Computed values

Compound & System & Method & Remark & Result \\
\hline
B-niobium pentoxide & P$_{Nb}$ defect & r2SCAN with HSE06 band edges & - & zero-phonon transition energy for hole capture by the q = -2 defect 3.63 eV; lattice reorganization energy λ (h⁺ capture, initial q = -2) 0.85 eV; average vibrational quantum for hole capture by a center of charge -2 85 meV; lower bound to the Huang-Rhys S factor for hole capture at a centre in charge state -2 10.0; classical barrier for nonradiative hole capture in charge state -2 2.27 eV; emission FWHM at room temperature for hole capture in charge state -2 0.66 eV \\
baddeleyite-type hafnium oxide & Sr$_{Hf}$–H$_{i}$ center, total magnetic moment 1 μB for q = -2 and 0 μB for q = -3 & DD-r2SCAN & one charge is never the lowest (negative U); the pair isn't bound at some charges; such values missed their lab check & vertical transition energy for radiative electron capture, initial charge state -2 0.98 eV; vertical optical transition energy for electron ionization at q = -3 5.00 eV \\
a-InGaZnO$_4$ model prepared by cooling at 270 K/ps & O atom (bonded to 2 Ga and 1 Zn; 3.17 Å from the defect) at interstitial H (charge -1; as H on metal; nearest metals Ga at 1.7 Å, Ga at 1.8 Å, Ga at 2.5 Å, In at 2.8 Å and Ga at 3.2 Å) & HSE06 on r2SCAN geometries & such values missed their lab check; a learned potential made the glass; usually not the lowest form at this charge; includes a lasting rearrangement of the glass; the sign means little, as η is near 1 & ¹⁷O quadrupole coupling C_Q (eQV_zz/h) -4.58 MHz \\
methylated a-SiO$_2$ slab modeling SiOCH, bearing 2.8 Si-CH$_3$ groups and 1.4 OH groups per nm² & reaction PhPO3H2 → C6H6O3P* + H* (by O-H scission, opening one of the surface's Si-O bonds; PhPO3H2 = phenylphosphonic acid), A = 1.45 nm² per cell & ωB97M-V//r2SCAN+rVV10 & not checked against measurements; one patch of a glass that a learned potential made; the slab may have a lower form & ΔE$_{rxn}$ (separated reactants → adsorbed products) -0.62 eV \\
bare Co(0001) substrate & ordered monolayer of the carboxylic acid C5H10O2 (R-COOH → RCOO* + ½ H2, R = butyl), surface density 5.44 molecules per nm², 2 in each cell & rev-vdW-DF2 & not checked against measurements & monolayer formation energy per molecule from the uncoated substrate and the vapor (negative values favorable) -1.25 eV; grafting energy per unit area from the vapour onto the ungrafted surface (negative = favourable) -6.8 eV/nm²; WF of the uncoated surface 5.23 eV \\
gas-phase ion-pair formation e⁻ + GeCl2(OMe) → GeCl2⁻ + OCH3⁺ (rearranged) + e⁻ & - & ωB97M-V//ωB97X-D3(BJ) & not checked against measurements & E$_{th}$ (thermochemical, 0 K) 7.34 eV \\
4H-silicon carbide & O$_{C}$–V$_{C}$ center, 4H polytype, charge 0, on the C site with 4 Si at 1.89 Å and the C site with 4 Si at 1.88 to 1.90 Å, atom: C with 4 Si at 1.85 to 1.92 Å, 3.0 Å from the defect & r2SCAN ΔSCF & such values missed their lab check & C 1s XPS chemical shift vs. the equivalent site in the defect-free crystal 0.29 eV; C 1s core-level binding energy shift relative to the average over C sites in the perfect crystal 0.27 eV; initial-state component of the carbon 1s XPS chemical shift, referenced to the same crystallographic site in the defect-free host 0.31 eV; screening contribution to the C 1s binding-energy shift with respect to the corresponding site in the pristine crystal -0.02 eV \\
gallium zinc oxide (amorphous, 2 Ga per 1 Zn) & O atom (neighbours Ga at 1.85 Å (which has 4 O), Ga at 1.89 Å (4 O), Ga at 1.89 Å (3 O); 3.06 Å from the defect) at an O vacancy holding one H (charge 0; as H on metal; the missing O was bonded to 3 Ga; nearest metals Ga at 1.6 Å, Ga at 2.1 Å, Ga at 2.1 Å, Zn at 3.4 Å and Ga at 3.5 Å) & HSE06 on r2SCAN geometries & a learned potential made the glass; this form is never the stable one in HSE06 & atomic s spin population ρ$_s$ in the PAW sphere 0.008 electrons; p spin population ρ$_p$ inside the atom's PAW sphere 0.040 electrons \\
gaseous InMe2(PMe3) & name: dimethyl(trimethylphosphine)indium & ωB97M-V//ωB97X-D3(BJ) & not checked against measurements & electron affinity (adiabatic) 0.82 eV \\
Al$_{0.67}$Sc$_{0.33}$N, layered hexagonal, buckling suppressed by constraint, La dopant on 8.33% of cation sites & no applied stress, one SQS realization with cell contents Al$_{28}$Sc$_{16}$La$_4$N$_{48}$ & r2SCAN+rVV10 & - & average Bader charge of Al 2.50 e; average Bader charge of Sc 1.88 e; average Bader charge of La 1.76 e; average Bader charge of N -2.23 e \\
homogeneous gas reaction in which MoF$_6$ and BCl$_3$ swap ligands to yield MoClF$_5$ and BCl$_2$F & - & ωB97X-D3(BJ) & - & d(Mo–Cl) of the new bond in the first product 2.24 angstrom; Mayer bond order (MBO) of the newly formed Mo–Cl bond in the first product 1.19; net atomic charge of Mo in the first product by Hirshfeld partitioning 1.06 e; interatomic distance R(B-F) of the newly created bond in the second product 1.32 angstrom; MBO of the newly formed B–F bond in product 2 1.27; Hirshfeld charge of the boron atom in the second product 0.25 e \\
unsupported (110) nanosheet of 12 cation layers taken from cubic rock-salt GaN (Fm-3m) & before adsorption & one-shot HSE06 on r2SCAN+rVV10 orbitals and geometries & this method missed its lab check; it may have no barrier to the lower form; only metastable; the k-mesh can miss a band edge & ionization energy (IE) from the bulk VBM to the mean vacuum level of the two faces 6.15 eV \\